* a-In–Ga–Zn–O with cation ratio In:Ga:Zn = 3:2:1, Zn atom (bonded to 4 O; 2.63 Å from the defect) at an O vacancy (charge 0; the missing O was bonded to 1 In, 1 Ga and 1 Zn; nearest metals In at 1.8 Å, Ga at 2.5 Å, Zn at 2.6 Å, Zn at 2.7 Å and In at 3.3 Å): r²SCAN (remark: not checked against measurements; a learned potential made the glass; it may ionize in a larger cell; with the core hole its sign may differ) initial-state zinc 1s core-electron binding energy minus its mean value in the film without defects 0.02 eV, initial-state contribution to the Zn 1s binding energy shift, referenced to the same atom with no defect present 0.17 eV
* amorphous In-Ga-Zn oxide (In:Ga:Zn = 1:1:2), Zn atom (bonded to 4 O; 3.72 Å from the defect) at an O vacancy holding one H (charge -1; as H on metal; the missing O was bonded to 2 Ga and 1 Zn; nearest metals Ga at 1.5 Å, Ga at 1.7 Å, Zn at 2.1 Å, Zn at 3.2 Å and Zn at 3.4 Å): r²SCAN (remark: not checked against measurements; a learned potential made the glass; metals trap two of the electrons, and in HSE06 such forms are almost never as stable as charge +1; without the cell's charged background, about 0.2 eV higher per unit of positive charge; with the core hole its sign may differ) initial-state zinc 1s core-electron binding energy minus its mean value in the film without defects -0.50 eV, initial-state contribution to the Zn 1s binding energy shift, referenced to the same atom with no defect present 0.06 eV
* indium zinc oxide (amorphous, 1 In per 2 Zn), Zn atom (with a share of the trapped electrons; neighbours O at 1.99, 2.00 and 2.02 Å; nearest metal Zn at 2.48 Å; 1.78 Å from the defect) at an O vacancy (charge 0; the missing O was bonded to 4 Zn; nearest metals Zn at 1.6 Å, Zn at 1.7 Å, Zn at 1.8 Å, Zn at 2.4 Å and Zn at 3.4 Å): r²SCAN (remark: not checked against measurements; a learned potential made the glass; with the core hole its sign may differ) initial-state zinc 1s core-electron binding energy minus its mean value in the film without defects 0.67 eV, initial-state contribution to the Zn 1s binding energy shift, referenced to the same atom with no defect present 0.76 eV
* amorphous Ga-Zn oxide (Ga:Zn = 1:1), Zn atom (bonded to 4 O and 1 H; to 4 O without the defect; 1.79 Å from the defect) at interstitial H (charge -1; as H on metal; nearest metals Zn at 1.7 Å, Zn at 1.8 Å, Zn at 2.3 Å, Zn at 2.4 Å and Zn at 2.7 Å): r²SCAN (remark: not checked against measurements; a learned potential made the glass; usually not the lowest form at this charge; includes a lasting rearrangement of the glass; without the cell's charged background, about 0.2 eV higher per unit of positive charge; with the core hole its sign may differ) initial-state zinc 1s core-electron binding energy minus its mean value in the film without defects -0.12 eV, initial-state contribution to the Zn 1s binding energy shift, referenced to the same atom with no defect present -0.22 eV
* a-In–Ga–Zn–O with cation ratio In:Ga:Zn = 2:1:2, Zn atom (bonded to 4 O; 3.02 Å from the defect) at interstitial H (charge -1; as a hydroxyl; nearest metals In at 2.7 Å, Zn at 2.7 Å, Zn at 2.7 Å, Ga at 2.9 Å and Zn at 3.0 Å): r²SCAN (remark: not checked against measurements; a learned potential made the glass; metals trap two of the electrons, and in HSE06 such forms are almost never as stable as charge +1; includes a lasting rearrangement of the glass; without the cell's charged background, about 0.2 eV higher per unit of positive charge; with the core hole its sign may differ) initial-state zinc 1s core-electron binding energy minus its mean value in the film without defects -0.08 eV, initial-state contribution to the Zn 1s binding energy shift, referenced to the same atom with no defect present 0.14 eV
* a-In–Ga–Zn–O with cation ratio In:Ga:Zn = 1:2:1, Zn atom (neighbours O at 1.94, 2.03 and 2.05 Å; H at 1.64 Å; nearest metal Ga at 3.15 Å; 1.64 Å from the defect) at interstitial H (charge -1; as H on metal; nearest metals Zn at 1.6 Å, Ga at 1.9 Å, Ga at 3.0 Å, Ga at 3.1 Å and Ga at 3.2 Å): r²SCAN (remark: not checked against measurements; a learned potential made the glass; usually not the lowest form at this charge; without the cell's charged background, about 0.2 eV higher per unit of positive charge; with the core hole its sign may differ) initial-state zinc 1s core-electron binding energy minus its mean value in the film without defects 0.27 eV, initial-state contribution to the Zn 1s binding energy shift, referenced to the same atom with no defect present 0.18 eV
* gallium zinc oxide (amorphous, 5 Ga per 1 Zn), Zn atom (neighbours O at 1.98, 2.02, 2.16 and 2.18 Å; H at 1.68 Å; nearest metal Ga at 2.75 Å; 1.68 Å from the defect) at interstitial H (charge -1; as H on metal; nearest metals Zn at 1.7 Å, Ga at 1.7 Å, Zn at 2.8 Å, Ga at 3.1 Å and Ga at 3.1 Å): r²SCAN (remark: not checked against measurements; a learned potential made the glass; usually not the lowest form at this charge; without the cell's charged background, about 0.2 eV higher per unit of positive charge; with the core hole its sign may differ) initial-state zinc 1s core-electron binding energy minus its mean value in the film without defects 0.08 eV, initial-state contribution to the Zn 1s binding energy shift, referenced to the same atom with no defect present -0.33 eV
* a-In–Ga–Zn–O with cation ratio In:Ga:Zn = 4:1:1, Zn atom (bonded to 3 O; to 4 O without the defect; 2.43 Å from the defect) at interstitial H (charge -1; as a hydroxyl; nearest metals Zn at 2.4 Å, In at 2.5 Å, Zn at 2.7 Å, In at 2.8 Å and In at 3.0 Å): r²SCAN (remark: not checked against measurements; a learned potential made the glass; it may ionize in a larger cell; metals trap two of the electrons, and in HSE06 such forms are almost never as stable as charge +1; without the cell's charged background, about 0.2 eV higher per unit of positive charge; with the core hole its sign may differ) initial-state zinc 1s core-electron binding energy minus its mean value in the film without defects 0.79 eV, initial-state contribution to the Zn 1s binding energy shift, referenced to the same atom with no defect present 0.60 eV
* a-In–Ga–Zn–O with cation ratio In:Ga:Zn = 1:3:6, Zn atom (with a share of the trapped electrons; neighbours O at 1.99, 2.04 and 2.09 Å; nearest metal Ga at 2.36 Å; 4.92 Å from the defect) at interstitial H (charge -1; as a hydroxyl; nearest metals Zn at 2.4 Å, Ga at 2.4 Å, Ga at 2.6 Å, Ga at 2.8 Å and Zn at 3.1 Å): r²SCAN (remark: not checked against measurements; a learned potential made the glass; metals trap two of the electrons, and in HSE06 such forms are almost never as stable as charge +1; without the cell's charged background, about 0.2 eV higher per unit of positive charge; with the core hole its sign may differ) initial-state zinc 1s core-electron binding energy minus its mean value in the film without defects 0.54 eV, initial-state contribution to the Zn 1s binding energy shift, referenced to the same atom with no defect present 0.11 eV
* amorphous In-Ga-Zn oxide (In:Ga:Zn = 5:1:6), Zn atom (bonded to 4 O; 2.63 Å from the defect) at interstitial H (charge -1; as H on metal; nearest metals In at 1.8 Å, Ga at 2.2 Å, Zn at 2.6 Å, Zn at 2.7 Å and Ga at 2.9 Å): r²SCAN (remark: not checked against measurements; a learned potential made the glass; usually not the lowest form at this charge; without the cell's charged background, about 0.2 eV higher per unit of positive charge; with the core hole its sign may differ) initial-state zinc 1s core-electron binding energy minus its mean value in the film without defects -0.12 eV, initial-state contribution to the Zn 1s binding energy shift, referenced to the same atom with no defect present -0.04 eV
* amorphous In-Zn oxide (In:Zn = 1:5), Zn atom (bonded to 4 O; 3.70 Å from the defect) (the higher in shift of 2 such) at an O vacancy with one H 2.3 Å away (charge -1; as H on metal; the missing O was bonded to 1 In and 4 Zn; the metals nearest to the vacant site are Zn at 1.5 Å, Zn at 1.7 Å, Zn at 2.0 Å, Zn at 2.4 Å and In at 2.4 Å): r²SCAN (remark: not checked against measurements; a learned potential made the glass; it may ionize in a larger cell; metals trap two of the electrons, and in HSE06 such forms are almost never as stable as charge +1; without the cell's charged background, about 0.2 eV higher per unit of positive charge; with the core hole its sign may differ) initial-state zinc 1s core-electron binding energy minus its mean value in the film without defects 0.10 eV, initial-state contribution to the Zn 1s binding energy shift, referenced to the same atom with no defect present 0.02 eV
* amorphous Ga-Zn oxide (Ga:Zn = 1:5), Zn atom (bonded to 4 O; 3.46 Å from the defect) at an O vacancy holding one H (charge -1; as H on metal; the missing O was bonded to 2 Ga and 1 Zn; nearest metals Ga at 1.4 Å, Ga at 1.6 Å, Zn at 1.7 Å, Zn at 3.2 Å and Zn at 3.3 Å): r²SCAN (remark: not checked against measurements; a learned potential made the glass; it may ionize in a larger cell; metals trap two of the electrons, and in HSE06 such forms are almost never as stable as charge +1; without the cell's charged background, about 0.2 eV higher per unit of positive charge; with the core hole its sign may differ) initial-state zinc 1s core-electron binding energy minus its mean value in the film without defects 0.01 eV, initial-state contribution to the Zn 1s binding energy shift, referenced to the same atom with no defect present -0.18 eV
* gallium zinc oxide (amorphous, 2 Ga per 1 Zn), Zn atom (neighbours O at 1.97, 2.00 and 2.02 Å; H at 1.69 Å; nearest metal Zn at 2.91 Å; 1.69 Å from the defect) at an O vacancy holding one H (charge -1; as H on metal; the missing O was bonded to 2 Ga and 2 Zn; nearest metals Ga at 1.8 Å, Zn at 2.1 Å, Zn at 2.1 Å, Ga at 2.4 Å and Ga at 3.3 Å): r²SCAN (remark: not checked against measurements; a learned potential made the glass; metals trap two of the electrons; includes a lasting rearrangement of the glass; without the cell's charged background, about 0.2 eV higher per unit of positive charge; with the core hole its sign may differ) initial-state zinc 1s core-electron binding energy minus its mean value in the film without defects 0.79 eV, initial-state contribution to the Zn 1s binding energy shift, referenced to the same atom with no defect present 0.42 eV
* indium zinc oxide (amorphous, 1 In per 1 Zn), Zn atom (bonded to 5 O; to 4 O without the defect; 3.02 Å from the defect) at an O vacancy (charge +2; the missing O was bonded to 2 In and 2 Zn; nearest metals In at 2.2 Å, Zn at 2.3 Å, Zn at 2.5 Å, In at 2.7 Å and Zn at 2.9 Å): r²SCAN (remark: not checked against measurements; a learned potential made the glass; includes a lasting rearrangement of the glass; without the cell's charged background, about 0.2 eV higher per unit of positive charge; with the core hole its sign may differ) initial-state zinc 1s core-electron binding energy minus its mean value in the film without defects 0.13 eV, initial-state contribution to the Zn 1s binding energy shift, referenced to the same atom with no defect present 0.01 eV
* amorphous InGaZnO4 (cooled at 3 K/ps), Zn atom (bonded to 5 O; 3.18 Å from the defect) at an O vacancy (charge +2; the missing O was bonded to 2 In and 1 Ga; nearest metals Ga at 2.3 Å, In at 2.5 Å, Zn at 2.6 Å, In at 2.9 Å and Zn at 3.2 Å): r²SCAN (remark: not checked against measurements; a learned potential made the glass; includes a lasting rearrangement of the glass; without the cell's charged background, about 0.2 eV higher per unit of positive charge; with the core hole its sign may differ) initial-state zinc 1s core-electron binding energy minus its mean value in the film without defects 0.33 eV, initial-state contribution to the Zn 1s binding energy shift, referenced to the same atom with no defect present -0.04 eV
* amorphous In-Ga-Zn oxide (In:Ga:Zn = 3:1:1), Zn atom (bonded to 4 O; 2.89 Å from the defect) at an O vacancy (charge 0; the missing O was bonded to 3 In and 1 Zn; nearest metals In at 2.0 Å, In at 2.1 Å, Zn at 2.5 Å, In at 2.7 Å and Zn at 2.9 Å): r²SCAN (remark: not checked against measurements; a learned potential made the glass; it may ionize in a larger cell; with the core hole its sign may differ) initial-state zinc 1s core-electron binding energy minus its mean value in the film without defects 0.11 eV, initial-state contribution to the Zn 1s binding energy shift, referenced to the same atom with no defect present -0.02 eV